Computed values

compound, symmetry, case, method, "near-Fermi-level density of states (DOS, window half-width ≈ 0.4 eV) [states/eV per atom]"
Ag2Pd9Mo, "P4/mmm, No. 123", "Au_Pd (site 1 of 4), 1 of 18 replaced", vdW-DF-cx, 1.018
Ga4NiRh2La, "R-3m, No. 166", "Ga_Ni[0], 32 atoms per supercell", HSE06, 0.394